{"formula": "diamond-cubic germanium", "case": "S_Ge-In_Ge pair, at the measured lattice, charge 0, spin 1/2, about C3v symmetry, nucleus: Ge with 4 Ge at 2.45 Å, 6.1 Å from the atom with the most spin, mean of 6 alike", "xc": "DD-PBE0 on HSE06 geometries", "remark": "the cell is far too small for this state; sensitive to the k-mesh; the isotropic part lacks core polarization", "isotropic ⁷³Ge hyperfine coupling a [MHz]": -17.4, "axial ⁷³Ge hyperfine coupling b (A∥ = a + 2b) [MHz]": -0.39}